First-principles data

RPBE run on LaSi2 (I41/amd), interstitial C next to a vacancy of La (remark: not checked against measurements) finished: E_f − E_f,min for C sites, La-rich limit bounded by zero native defect formation energy = 2.52 eV, E_f − E_f,min for C sites, Si-rich limit bounded by zero native defect formation energy = 0.00 eV, ΔEf relative to the most stable C site (midpoint chemical potentials) = 1.01 eV
DFT (PBEsol) run on elemental silver (Fm-3m), Cᵢ-V_Ag associate (remark: not checked against measurements) finished: defect formation energy relative to the lowest-energy C site = 0.92 eV
DFT (PBEsol) run on dihafnium silicide (I4/mcm), C on Si's site near Si on Hf's site (remark: not checked against measurements) finished: E_f − E_f,min for C sites, Hf-rich limit bounded by zero native defect formation energy = 5.71 eV, E_f − E_f,min for C sites, Si-rich limit bounded by zero native defect formation energy = 1.77 eV, ΔEf relative to the most stable C site (midpoint chemical potentials) = 2.78 eV
RPBE run on zirconium trialuminide (Pm-3m), Cᵢ-V_Al associate (remark: not checked against measurements) finished: E_f − E_f,min for C sites, Al-rich limit bounded by zero native defect formation energy = 0.59 eV, E_f − E_f,min for C sites, Zr-rich limit bounded by zero native defect formation energy = 0.22 eV, ΔEf relative to the most stable C site (midpoint chemical potentials) = 0.40 eV
r2SCAN meta-GGA run on AlHf (Cmcm), Cᵢ-V_Hf associate (remark: not checked against measurements; a lower pair with a displaced host atom isn't counted; only metastable, as the same atoms are lower as a pair) finished: E_f − E_f,min for C sites, Hf-rich limit bounded by zero native defect formation energy = 3.97 eV, E_f − E_f,min for C sites, Al-rich limit bounded by zero native defect formation energy = 2.64 eV, ΔEf relative to the most stable C site (midpoint chemical potentials) = 3.30 eV